Calculated properties

Crystal; Symmetry; Method; Remark; E_mix (ref. Li2SeO4 and Li2TeO4, both Cmcm) [meV per atom]
orthorhombic Li4TeSeO8; Amm2; PBE+D3(BJ); doubtful: it includes the strain energy of another functional's geometry; 8.273